Simulation summary

crystal	symmetry	system	functional	result
ScRh4In3	Pmmm	+1.5% uniaxial strain along [010]	PBEsol	average volume per atom 16.3 Å^3/atom
Ba2SbTaO6	C2/m	-	HSE06	average volume per atom 15.2 Å^3/atom
LiTlBr2Cl2	Cm	-	rev-vdW-DF2	me* 0.36 m0
AgAl2S4	P-42m	-	HSE06	average volume per atom 22.2 Å^3/atom